1. Zn3Pb2SiCl18, sheet: DFT-LDA (remark: doubtful: the cell and its end members may not have kept one structure) mixing energy relative to isostructural ZnPbCl<sub>6</sub> and ZnSiCl<sub>6</sub> sheets 0.271 meV per atom